hexagonal ZrB₂ (P6/mmm), added Fe atom, having taken the site of one B, which it pushed off
functional: DFT (r2SCAN)
magnetic moment on the Fe atom: 1.56 Bohr magnetons
relaxation volume: 22.3 Å3
minimum Fe-B distance: 1.91 angstrom